The Niᵢ defect in 2H-molybdenum(IV) telluride was studied in r²SCAN+rVV10, where its nearest-neighbor Ni-Te distance (charge state +1) equals 2.40 Å.
Within rev-vdW-DF2, RhCl(PF3)2 adsorbed on Rh(100) (remark: this method missed its lab check; a bond is so stretched that an adsorbate may be little more than its pieces; some starts fell apart, so it may be short-lived) is found to have a chemisorption or physisorption energy (negative if bound) of -3.95 eV and an E_form (ref. Rh(s), HCl(g), HF(g), PH₃(g), H₂(g)) of -6.63 eV.
An isolated [0001] wire in vacuum, 0.79 nm in diameter, of Ti (titanium) (P6₃/mmc, #194) (13 atoms per repeat, 300 K, current along the wire) was studied in r2SCAN (remark: not checked against measurements; partly reconstructed from the ideal cut; a lower magnetic state may have been missed; magnetic here, unlike the bulk, perhaps spuriously), where its ballistic conductance for a Fermi level shift of -0.2 eV equals 2.97 G₀, its ballistic conductance for a Fermi level shift of -0.1 eV equals 2.99 G₀, its ballistic conductance for a Fermi level shift of +0.1 eV equals 1.91 G₀ and its ballistic conductance for a Fermi level shift of +0.2 eV equals 2.54 G₀.
Within HSE06, the Os_{In} defect in bixbyite indium sesquioxide (Ia3̄, #206) (on the In site with 6 O neighbours at a mean 2.19 Å, net spin 2 μB at charge +3 and 3 μB at charge +2, in a metastable form at charge +2) (remark: from an extrapolated curve; such barriers missed their lab check, and real ones can be far lower) is found to have a classical electron-capture energy barrier from the crossing of the configuration-coordinate curves, initial charge +3 of 0.05 eV.